1. isolated neutral F–Kr diatomic system, lowest-energy state found, zero impact parameter, as a function of c.m. collision energy: scalar-relativistic r²SCAN (remark: not checked against measurements) r$_{min}$ at 1000 eV 0.4354 Å, r$_{min}$ at 3000 eV 0.284 Å
2. a-GaZnO (Ga:Zn = 5:1), Ga atom (with a share of the trapped electrons; neighbours O at 1.97, 1.98, 1.99 and 2.05 Å; nearest metal Ga at 2.64 Å; 1.64 Å from the defect) at an O vacancy (charge 0; the missing O was bonded to 3 Ga; nearest metals Ga at 1.6 Å, Ga at 1.6 Å, Ga at 2.3 Å, Ga at 3.3 Å and Ga at 3.7 Å): r2SCAN (remark: not checked against measurements; a learned potential made the glass; with the core hole its sign may differ) initial-state Ga 1s core-level binding energy shift relative to the Ga average in the defect-free film 0.41 eV, initial-state ΔBE(Ga 1s) vs. the same atom without the defect 0.24 eV
3. S-site-doped 2H-WS$_2$ (P63/mmc) with an atomic ratio As/(S + As) of 1.56% (5.7×10²⁰ cm⁻³), bulk layered compound, periodic impurities in the neutral charge state, lattice vectors from r2SCAN+rVV10 before doping, SOC off: TASK on r²SCAN+rVV10 geometries (remark: not checked against measurements) VBM shift upon doping, with host-core alignment 0.068 eV, unfolded spectral weight of the valence band maximum 97 %, atom-projected weight of As at the valence band edge E$_V$ 1.5 %, CBM shift upon doping, with host-core alignment 0.014 eV, spectral weight retained by the conduction band edge 97 %, proportion of the CBM wavefunction residing on As 0.2 %
4. polar Pca2₁ Hf$_{0.5}$Zr$_{0.5}$O$_2$ with cation-site fractions of 6.25% Gd and 6.25% Ta, stress-free, one Hf$_{14}$Zr$_{14}$Gd$_2$Ta$_2$O$_{64}$ SQS, most favourable unconstrained ferroelectric reversal path identified in a cell of 32 f.u.: HSE06 on r²SCAN+rVV10 geometries (remark: not checked against measurements; its saddle is one of uniform reversal) transition-state energy for polarization switching, relative to the initial polar state 41.4 meV per formula unit
5. NiSi(111) slab with one Ir atom substituted at the Ni site 0.5 Å below its Ni/Si-terminated surface, crystal axes b, a, c in order of increasing length: rev-vdW-DF2 (remark: this method missed its lab check on pure metals) E$_{sub}$ (Ir from Ir(s), Ni to FM Ni(s)) -0.12 eV, E$_{seg}$ (vs. equivalent site 4.0 Å deep, negative when this site is preferred) 0.14 eV
6. ordered Hf$_{0.5}$Zr$_{0.5}$O$_2$ (space group Cmmm), B$_\text{i}$: DD-RSH-CAM (remark: a lower state may be missing; an unsure finite-size correction; a charge may not be stable; the carriers may be the host's own; this method missed its lab check) (5−/4−) charge transition level above the VBM 5.92 eV, (5−/4−) charge transition level below the CBM 0.53 eV
7. a-InZnO (In:Zn = 1:1), H atom (neighbours Zn at 1.72 Å (which has 4 O), Zn at 1.87 Å (4 O); nearest O at 2.23 and 2.31 Å) with the most spin in its sphere at interstitial H (charge 0; as H on metal; nearest metals Zn at 1.7 Å, Zn at 1.9 Å, Zn at 2.5 Å, Zn at 3.1 Å and Zn at 3.1 Å): HSE06 on r²SCAN geometries (remark: a learned potential made the glass; the structure isn't a minimum in HSE06; this form is never the stable one in HSE06) site-projected s spin magnetisation (PAW sphere) 0.236 electrons
8. process SiF$_3$Cl(g) + e⁻ → SiF$_2$Cl(g) + F⁺(g) + 2e⁻: CCSD(T)//ωB97X-D3(BJ) (remark: not checked against measurements) E$_{th}$ (thermochemical, 0 K) 24.29 eV
9. Sn-doped polar orthorhombic Hf$_{0.5}$Zr$_{0.5}$O$_2$ (Pca2₁) with Sn on 12.5% of cation sites, fully relaxed, one Hf$_{14}$Zr$_{14}$Sn$_4$O$_{64}$ special quasirandom structure (SQS), single-domain, x_1 along the long axis and x_3 along P, with P referenced to fluorite: PBEsol (remark: not checked against measurements) elastic constant C$_{44}$ 84 GPa, elastic constant C$_{55}$ 76 GPa, elastic constant C$_{66}$ 119 GPa
10. hydroxylated HfO$_2$ (monoclinic) (-111), 2.3 terminal + 2.3 bridging OH/nm^2, reaction OH* + EtSH → SEt* + H2O (surface group's replacement), A = 1.31 nm² per surface cell: transition-state theory on rev-vdW-DF2//r²SCAN+rVV10 (remark: not checked against measurements; the barrier may be largely the molecule's release from another site; the products lie above the transition state) log10 of the surface reaction rate constant in s⁻¹, starting from the adsorbed state, at 100 °C 9.4, log10 of the surface reaction rate constant in s⁻¹, starting from the adsorbed state, at 200 °C 10.2, log10 of the surface reaction rate constant in s⁻¹, starting from the adsorbed state, at 300 °C 10.7, log10 of the surface reaction rate constant in s⁻¹, starting from the adsorbed state, at 400 °C 11.1
11. HfF4(100) with one added HfF4 unit, reaction Hf* + F* + CH4(g) → Hf(CH3)* + HF(g) at the added Hf atom (originally bonded to 6 F), 1.52 nm² cell: HSE06-D3(BJ)//r²SCAN+rVV10 (remark: not checked against measurements) reaction energy of the ligand's uptake 2.21 eV
12. bixbyite indium oxide (space group Ia-3), Mg interstitial migration, path: the lowest for long-range travel, charge +2: PBEsol (remark: not checked against measurements) lowest eigenvalue of the saddle-point elastic dipole tensor relative to the orientation-averaged ground state (positive for lattice expansion) -1.3 eV, second-largest eigenvalue of the migration dipole tensor P$_{sad}$ − ⟨P$_{gs}$⟩, ground state averaged over its orientations, positive sign for dilation 8.8 eV, ΔP$_{max}$, largest principal elastic dipole of the transition state after subtracting the orientation-averaged ground-state dipole (positive for dilatation of the crystal) 11.6 eV